Calculated properties

## SnZnAsSb in R3m, neutral As vacancy defect, 28-atom supercell, referenced to the pure elements
r2SCAN meta-GGA results
defect formation enthalpy ΔHf: 1.52 eV

## SnO2 in Pbca
GGA-PBEsol results
length of lattice vector a: 5.498 angstrom
unit-cell edge length b: 9.656 angstrom
lattice parameter c: 5.755 angstrom

## VTaTi2Ge4Si4 in C222
r2SCAN meta-GGA results
mean density of states in a window of roughly ±0.4 eV centred on EF: 0.321 states/eV per atom
mixing energy relative to TiTaGe2Si2 and TiVGe2Si2 in the F222 structure: 2.201 meV per atom

## (110)-oriented chalcopyrite copper indium diselenide surface, t_film = 4.1 Å
revPBE+D3 results
remark: doubtful: it includes the strain energy of another functional's geometry
surface energy σ: 0.59 J/m2